Compound, Space group, System, Theory, Remark, Result
ZrSe₃ (zirconium triselenide), #11, "antimony substitutional on selenium, site multiplicity 2, Wyckoff letter e, coordinates 0.61 0.25 0.83", DD-RSH-CAM, -, trap level E_t − E_v (0/−) 0.74 eV; trap depth E_c − E_t (0/−) 0.37 eV
Zn₂AlO₂N(100) slab, #36, "outermost layer ZnO, subsurface AlN, from the bulk band edges", HSE, -, IP 6.47 eV
Ga₅As₃Se₃, #25, "chromium substitutional on gallium, 2g (0, 0.34, 0.01)", HSE, -, trap level E_t − E_v (0/−) 0.75 eV; trap depth E_c − E_t (0/−) 0.72 eV
Ba4InIr3O12, C2/m, "(110) surface, ending in Ba over O, 2 O, BaO and 2 O", r²SCAN, -, workfunction 3.29 eV
HoPdAs, Pnma, "(001) surface, ending in Pd over As", r²SCAN, -, average surface stress (f_xx + f_yy)/2 (positive in tension) 1.1 N/m
monoclinic arsenic selenide, #14, copper interstitial, HSE, -, trap level E_t − E_v (+/−) 1.76 eV; trap depth E_c − E_t (+/−) 0.31 eV
YAg₂GaS₄, #1, "gallium-on-yttrium antisite, at (0.86, 0.08, 0.44) on Wyckoff site 1a, growth optimized to form this defect", r2SCAN with HSE06 band edges, -, defect formation energy at the valence band maximum (q = 0) 0.53 eV; defect formation energy at the valence band maximum (q = -1) 2.69 eV; defect formation energy at the valence band maximum (q = -2) 4.71 eV
C₁₂H₁₀Dy₂O₁₆(11̄0) slab, #2, "outermost layer HO, subsurface H and H, from the bulk band edges", r2SCAN+rVV10, 4f levels left out, IP 7.42 eV
CrNbS5, P21/m, "(101) surface, ending in S over S, S and S", r2SCAN+rVV10, -, workfunction 5.51 eV
marcasite-type FeSe2, Pnnm, "Br on Se's site, in the growth that favours it most", r2SCAN with HSE06 band edges, -, defect formation energy at the valence band maximum (q = +1) 1.40 eV; defect formation energy at the valence band maximum (q = 0) 2.25 eV; defect formation energy at the valence band maximum (q = -1) 3.57 eV
HgP₂, #96, "hydrogen interstitial, at the defect's most favorable μ limit", r2SCAN with HSE06 band edges, -, defect formation energy at mid-gap 1.39 eV
ilmenite-type calcium tin oxide, -, calcium-on-tin antisite, HSE, further charges may be stable, trap level E_t − E_v (0/−) 0.82 eV; trap depth E_c − E_t (0/−) 3.97 eV; trap level E_t − E_v (−/2−) 1.62 eV; trap depth E_c − E_t (−/2−) 3.18 eV